Calculated properties

Task: estimate the BEEF-vdW on rev-vdW-DF2 geometries result for an ordered monolayer of the alcohol C18H38O (R-OH → RO* + ½ H2, R = octadecyl) on adsorbate-free TiN(100) (remark: this kind of calculation missed its lab check).
Answer: packing density with the lowest energy per molecule among 3.2, 3.74 and 4.48 4.48 molecules/nm²

Task: estimate the BEEF-vdW on rev-vdW-DF2 geometries result for an ordered monolayer of the amine C10H6F17N (R-NH2 → RNH2*, R = 1H,1H,2H,2H-perfluorodecyl) on bare Co(0001) (remark: this kind of calculation missed its lab check).
Answer: packing density with the lowest energy per molecule among 2.72, 3.17 and 3.81 2.72 molecules/nm²

Task: estimate the rev-vdW-DF2 result for an ordered monolayer of the phosphonic acid C11H23O3P (R-PO(OH)2 → RPO3H* + H*, R = undec-10-enyl, H* on a surface anion) on (-111) face of bare monoclinic ZrO2 (remark: this kind of calculation missed its lab check; at one density or more, a proton has passed between the heads, so the equation gives their average form; at one density or more, protons moved, so the layer isn't quite the equation's product).
Answer: molecular surface concentration (2.25 or 4.51, whichever has the lower energy per molecule) 2.25 molecules/nm²

Task: estimate the r²SCAN+rVV10 on rev-vdW-DF2 geometries result for an ordered monolayer of the amine C12H27N (R-NH2 → RNH2*, R = dodecyl) on adsorbate-free NiAl(110) (remark: this kind of calculation missed its lab check).
Answer: molecular surface concentration (3.46 or 4.33, whichever has the lower energy per molecule) 3.46 molecules/nm²

Task: estimate the rev-vdW-DF2 result for an ordered monolayer of the sulfonic acid C8H18O3S (R-SO3H → RSO3* + H*, R = octyl, H* on a surface anion) on bare rutile SnO2(110) (remark: this kind of calculation missed its lab check; sensitive to the slab's thickness; at one density or more, not every molecule is bonded to the surface).
Answer: packing density with the lowest energy per molecule among 2.33, 3.11 and 4.66 2.33 molecules/nm²

Task: estimate the rev-vdW-DF2 result for an ordered monolayer of the sulfonic acid C12H26O3S (R-SO3H → RSO3* + H*, R = dodecyl, H* on a surface anion) on pristine (110) surface of rutile GeO2 (remark: this kind of calculation missed its lab check; sensitive to the slab's thickness; at one density or more, not every molecule is bonded to the surface).
Answer: packing density with the lowest energy per molecule among 2.8, 3.74 and 4.2 2.80 molecules/nm²

Task: estimate the rev-vdW-DF2 result for an ordered monolayer of the amine C10H6F17N (R-NH2 → RNH2*, R = 1H,1H,2H,2H-perfluorodecyl) on bare (111)-oriented iridium surface (remark: this kind of calculation missed its lab check).
Answer: packing density with the lowest energy per molecule among 2.24, 2.62 and 3.14 2.62 molecules/nm²

Task: estimate the rev-vdW-DF2 result for an ordered monolayer of the thiol C6HF5S (R-SH → RS* + ½ H2, R = pentafluorophenyl) on bare (0001)-oriented ruthenium surface (remark: this kind of calculation missed its lab check; at one density or more, a ring has leant over, and binds through its carbons).
Answer: packing density with the lowest energy per molecule among 2.65, 3.17 and 3.97 2.65 molecules/nm²

Task: estimate the r²SCAN+rVV10 on rev-vdW-DF2 geometries result for an ordered monolayer of the alcohol C4H10O (R-OH → RO* + ½ H2, R = butyl) on bare (111)-oriented nickel surface (remark: this kind of calculation missed its lab check).
Answer: packing density with the lowest energy per molecule among 3.85, 4.81 and 5.5 4.81 molecules/nm²

Task: estimate the optB88-vdW on rev-vdW-DF2 geometries result for an ordered monolayer of the amine C6H7N (R-NH2 → RNH2*, R = phenyl) on bare Au(111) (remark: this kind of calculation missed its lab check; without the herringbone reconstruction; at one density or more, no molecule is bonded to the surface; at one density or more, not every molecule is bonded to the surface).
Answer: packing density with the lowest energy per molecule among 3.43, 3.92 and 4.58 3.92 molecules/nm²

Q: What does optB88-vdW on rev-vdW-DF2 geometries give for an ordered monolayer of the carboxylic acid C13H26O2 (R-COOH → RCOO* + ½ H2, R = dodecyl) on bare TiC(100) (remark: this kind of calculation missed its lab check)?
A: The packing density with the lowest energy per molecule among 3.57, 4.29 and 5.36 is 4.29 molecules/nm².

Task: estimate the optB88-vdW on rev-vdW-DF2 geometries result for an ordered monolayer of the thiol C11H24S (R-SH → RS* + ½ H2, R = undecyl) on adsorbate-free RuAl(110) (remark: this kind of calculation missed its lab check; r2SCAN+rVV10's magnetism here may be an artefact).
Answer: packing density with the lowest energy per molecule among 3.19, 3.99 and 5.32 3.99 molecules/nm²